r²SCAN gives As2C2NbTa5 in Amm2 a formation enthalpy of -0.58 eV atom⁻¹.
r²SCAN gives BaSr3O4 in Pm-3m a formation enthalpy of -2.88 eV atom⁻¹.
WC gives AgCuO in P21/m (remark: doubtful: it includes the strain energy of another functional's geometry) a formation enthalpy of -0.21 eV atom⁻¹.
SevenNet-l3i5 (machine-learned potential) predicts that MgO6SrTaY in F-43m has a formation enthalpy of -2.92 eV atom⁻¹.
r²SCAN gives C4Hf2MoSi in P3m1 a formation enthalpy of -0.09 eV atom⁻¹.
r²SCAN predicts that Co4Mo2TaTi in P-4m2 has a formation enthalpy of 0.20 eV atom⁻¹.
PET-MAD-S 1.6 (machine-learned potential) gives B5N4Sb in Imm2 a formation enthalpy of -0.34 eV atom⁻¹.
HSE06+D3(BJ) gives O2Ta in P-3m1 a formation enthalpy of -2.23 eV atom⁻¹.
PET-OMat-S (machine-learned potential) predicts that AlRu2Ti in P4/mmm has a formation enthalpy of -0.73 eV atom⁻¹.
PET-OMat-S+D3(BJ) (machine-learned potential) predicts that MgSe4Y2 in I-4 has a formation enthalpy of -1.41 eV atom⁻¹.
HSE06 gives KAsS3 in Immm a formation enthalpy of -0.51 eV atom⁻¹.
mBEEF gives ReS2Se2Sn in P-3m1 (remark: doubtful: it includes the strain energy of another functional's geometry) a formation enthalpy of -0.05 eV atom⁻¹.
LDA predicts that CoPdSi2 in Pmc21 (remark: doubtful: it includes the strain energy of another functional's geometry) has a formation enthalpy of -0.65 eV atom⁻¹.
PBEsol gives Rb2CaMgAs2 in P-4m2 a formation enthalpy of -0.75 eV atom⁻¹.
LDA gives Pb2STe4Zn3 in R3m (remark: doubtful: it includes the strain energy of another functional's geometry) a formation enthalpy of -0.18 eV atom⁻¹.
LDA gives C3Ge3PbSi5 in P3m1 (remark: doubtful: it includes the strain energy of another functional's geometry) a formation enthalpy of 0.26 eV atom⁻¹.
r2SCAN+rVV10 gives Al2SSe in R3m a formation enthalpy of -0.93 eV atom⁻¹.
WC predicts that O6RuSr2Zn in I4/m (remark: doubtful: it includes the strain energy of another functional's geometry) has a formation enthalpy of -1.93 eV atom⁻¹.
TM gives As2C2NbTi5 in Amm2 (remark: doubtful: it includes the strain energy of another functional's geometry) a formation enthalpy of -0.99 eV atom⁻¹.
WC predicts that Li4Zn3 in R-3m (R-3m symmetry prior to optimization) has a formation enthalpy of -0.13 eV atom⁻¹.
r2SCAN+D3(BJ) gives MoS4Ta in Pmmn a formation enthalpy of -1.17 eV atom⁻¹.
r²SCAN predicts that HoCo3Cu2 in P6/mmm has a formation enthalpy of -0.14 eV atom⁻¹.
r²SCAN gives HgMg2Se2Te in Cmc21 a formation enthalpy of -0.97 eV atom⁻¹.
MACE-MPA-0 (machine-learned potential) predicts that CSi4Sn in P3m1 (remark: doubtful: it includes the strain energy of another functional's geometry) has a formation enthalpy of 0.28 eV atom⁻¹.
SevenNet-l3i5 (machine-learned potential) gives GeNiSiZr2 in C2/m a formation enthalpy of -0.91 eV atom⁻¹.
r2SCAN+rVV10 gives Ti3Pb in Cmcm a formation enthalpy of -0.15 eV atom⁻¹.
r²SCAN gives AuPdSb2 in P-3m1 a formation enthalpy of -0.24 eV atom⁻¹.
HSE06 gives Ba2NbO6Tl in Fm-3m a formation enthalpy of -2.46 eV atom⁻¹.
N12 gives Fe7Hf2 in C2/m (remark: doubtful: it includes the strain energy of another functional's geometry) a formation enthalpy of -0.16 eV atom⁻¹.
r²SCAN predicts that Al3Ti5 in I4/mcm has a formation enthalpy of -0.34 eV atom⁻¹.
r2SCAN+rVV10 gives CuSnOS in P4/nmm a formation enthalpy of -0.64 eV atom⁻¹.
SevenNet-l3i5 (machine-learned potential) gives Ag5AlMn in P4/mmm (remark: doubtful: it relaxed to a cell whose proportions differ from the given one's by over 8%) a formation enthalpy of 0.10 eV atom⁻¹.